{"compound": "RbGeAs", "space_group": "R3m", "method": "r2SCAN+rVV10", "average electron effective mass [m_e]": 0.14}
{"compound": "Na3Co2SbO6", "space_group": "C2/m", "method": "r2SCAN+U", "average electron effective mass [m_e]": 0.47}
{"compound": "K2B4O7", "space_group": "P-1", "method": "r²SCAN", "average electron effective mass [m_e]": 0.64}
{"compound": "Ba5Ta2O10", "space_group": "Cmc21", "method": "r²SCAN", "average electron effective mass [m_e]": 0.93}
{"compound": "Ba2SnS4", "space_group": "P21/c", "method": "r2SCAN+rVV10", "average electron effective mass [m_e]": 0.52}
{"compound": "CuZnF4", "space_group": "C2/c", "method": "r²SCAN", "average electron effective mass [m_e]": 26.00}
{"compound": "CsLiPuBr5", "space_group": "C2/c", "method": "r2SCAN+rVV10", "average electron effective mass [m_e]": 21.00}
{"compound": "ordered Sn0.5Ge0.5F3", "space_group": "C2/m", "method": "r²SCAN", "average electron effective mass [m_e]": 0.95}